Computed values

3C-silicon carbide, defect pair of H at an interstitial site and a P atom occupying a Si lattice site (Hᵢ–P(Si)), 3C polytype, charge +1, spin 1/2, about C3v symmetry, nucleus: C with 1 P at 1.77 Å and 3 Si at 1.92 Å, 1.77 Å from the atom with the most spin, mean of 3 alike by HSE06 hybrid DFT (remark: this charge is never the stable one) => isotropic ¹³C hyperfine coupling a 11.1 MHz, axial ¹³C hyperfine coupling b (A∥ = a + 2b) 4.44 MHz, net spin on the atom (in its Voronoi cell) 0.040 electrons, net s spin on the atom (in its PAW sphere) 0.002 electrons, net p spin on the atom (in its PAW sphere) 0.012 electrons
C [Fd-3m], Tc on C's site, charge 0, spin 1/2, about D2d symmetry, nucleus: C with 4 C at 1.51 to 1.56 Å, 2.57 Å from the atom with the most spin, mean of 4 alike by r2SCAN on HSE06 geometries (remark: in a test radical the isotropic part was over 25% off the all-electron value) => isotropic ¹³C hyperfine coupling a 42.2 MHz, axial ¹³C hyperfine coupling b (A∥ = a + 2b) 3.17 MHz
alpha-alumina [No. 167], defect pair of a Ca atom occupying an Al lattice site and a C atom occupying an O lattice site (Ca(Al)–C(O)), charge -1, spin 1, about C1 symmetry, nucleus: C with 3 Al at 1.91 to 2.08 Å and 1 Ca at 2.34 Å, part of the defect and with the most spin by r2SCAN on HSE06 geometries (remark: in a test radical the isotropic part was over 25% off the all-electron value) => isotropic ¹³C hyperfine coupling a 80.0 MHz, axial ¹³C hyperfine coupling b (A∥ = a + 2b) -36.0 MHz